Formula; Space group; System; lab value; Theory; Remark; Result
rhombohedral HoNaTe₂; R3̄m; carriers: electrons; -; PBEsol, with HSE06's band energies; -; conduction-band density-of-states mass from the HSE06 band structure 1.19 m_e
monoclinic cupric oxide; C2/c; -; hole mass 0.5 m_e (monoclinic, polycrystal, 4.2 K, polaron mass, photoexcited holes, 35 GHz, cyclotron resonance); HSE06 with spin-orbit coupling where it matters, averaged at 300 K; without spin-orbit coupling; HSE06 mean hole effective mass mh* 1.32 m_e
Sr3PbSeS3; P4/mmm; -; -; r2SCAN+rVV10; -; mean atomic volume 27.7 Å³ per atom
orthorhombic AsIZn₂; Pmmn; -; -; r2SCAN+rVV10; -; "crystal density 5.38 g/cc; energy relative to competing phases 19 meV per atom; E_coh 2.34 eV atom⁻¹"
L12-ordered AgAu₃; -; -; -; r2SCAN; -; enthalpy of formation -0.06 eV atom⁻¹
monoclinic PdSe₆V₂(201̄) surface; C2/m; -; -; r2SCAN+rVV10; -; surface energy 0.21 J/m2
monoclinic LaPdRhSn₂(012) surface; P2₁/m; -; -; r2SCAN; perhaps lowered by a distortion; surface energy 1.11 J/m2
hexagonal BaCu₂; P6/mmm; spin-orbit: if heavy; -; phonons alone in r2SCAN, at 300 K; -; "resistivity due to electron-phonon scattering at 300 K 16.55 μΩ·cm; electron mean free path λ at 300 K (r2SCAN, with any SOC correction) 12.5 nm"